First-principles data

Sn₃CSi₁₂ (#42); r2SCAN; average volume per atom 20.8 Å^3/atom
Zn4SeTeS2 (Cm); PBEsol; average volume per atom 22.1 Å^3/atom
Rh₄FeHfMg₂ (#123); PBEsol; average volume per atom 14.7 Å^3/atom
V₂HfCaO₈ (#119); PET-OMAD-S (machine-learned potential); average volume per atom 12.3 Å^3/atom